[BEEF-vdW] Cu7Al [Fm-3m]: density of states within about 0.4 eV of the Fermi energy = 0.287 states/eV per atom
[DFT (LDA)] Sr3Ru4Sn4 [I-43m]: density of states within about 0.4 eV of the Fermi energy = 0.681 states/eV per atom
[hybrid DFT (HSE06)] beta-BeO, Fe_Be defect, 1 of 16 replaced: computed HOMO-LUMO energy gap ΔEHL = 4.213 eV, total magnetization of the cell = 4 μ_B, largest atomic spin magnetic moment = 3.584 μ_B
[HISS+SOC] Mg2Zr2Zn, (001) film, about 10 Å thick (on the ordered crystal's own axes): computed VBM–CBM gap = 0.00 eV
[TPSSh] W2SSeTe2 [P3m1], neutral W vacancy (next to 3 S and 3 Se), 24-atom cell: total magnetization of the cell = 0.001 μ_B, largest atomic spin magnetic moment = 0.031 μ_B
[DFT (PBEsol)] Lu2ZrO5, slab cut parallel to the (001) plane, slab thickness of about 11 Å, surface indexed in the ordered cell: length of lattice vector a = 4.043 angstrom, b = 10.90 angstrom, mean nearest-neighbour distance = 2.063 angstrom, vertical height h between the lowest and highest atoms = 8.963 angstrom
[r2SCAN+rVV10] Sn2Ge3SeTe4 [R3m], (11-20) slab, 8.7 Å thick layer: conduction band minimum below the vacuum level = 4.04 eV
[DFT (PBEsol)] chalcopyrite CuAlSe2 [I-42d], C substituting for Se, 12.5% C (remark: doubtful): total magnetization of the cell = 0.242 μ_B, largest atomic spin magnetic moment = 0.045 μ_B